{"formula": "O-site vacancy in an amorphous InGaZnO₄ model cooled at 3 K/ps", "case": "mean over O sites bonded to 2 Ga + 2 Zn", "xc": "r²SCAN", "remark": "a learned potential made the glass; not checked against measurements", "energy offset from the mean O site, q = +2 [eV]": -0.18}
{"formula": "oxygen vacancy (V_O) in amorphous indium gallium zinc oxide with In:Ga:Zn = 1:3:2", "case": "mean over O sites bonded to 3 Ga", "xc": "r²SCAN", "remark": "a learned potential made the glass; not checked against measurements", "energy offset from the mean O site, q = +2 [eV]": 0.23}
{"formula": "interstitial hydrogen in amorphous indium gallium zinc oxide (In:Ga:Zn = 3:1:1)", "case": "mean over O sites bonded to 1 In + 2 Zn", "xc": "r²SCAN", "remark": "a learned potential made the glass; not checked against measurements", "energy offset from the mean O site, q = +1 [eV]": -0.40}
{"formula": "interstitial hydrogen in amorphous indium gallium zinc oxide (In:Ga:Zn = 3:2:1)", "case": "mean over O sites bonded to 3 In", "xc": "r²SCAN", "remark": "a learned potential made the glass; not checked against measurements", "energy offset from the mean O site, q = +1 [eV]": -0.30}
{"formula": "interstitial H in amorphous In-Zn-O with an In/Zn atomic ratio of 1/1", "case": "mean over O sites bonded to 3 In", "xc": "r²SCAN", "remark": "a learned potential made the glass; not checked against measurements", "energy offset from the mean O site, q = +1 [eV]": -0.17}
{"formula": "interstitial H in amorphous In-Zn-O with an In/Zn atomic ratio of 1/2", "case": "mean over O sites bonded to 3 In + 2 Zn", "xc": "r²SCAN", "remark": "a learned potential made the glass; not checked against measurements", "energy offset from the mean O site, q = +1 [eV]": 0.22}
{"formula": "oxygen vacancy (V_O) in amorphous indium gallium zinc oxide with In:Ga:Zn = 2:1:1", "case": "mean over O sites bonded to 3 In + 1 Ga", "xc": "r²SCAN", "remark": "a learned potential made the glass; not checked against measurements", "energy offset from the mean O site, q = +2 [eV]": -0.08}
{"formula": "oxygen vacancy in amorphous In–Ga–O (In:Ga = 1:5)", "case": "mean over O sites bonded to 1 In + 2 Ga", "xc": "r²SCAN", "remark": "a learned potential made the glass; not checked against measurements", "energy offset from the mean O site, q = +2 [eV]": 0.08}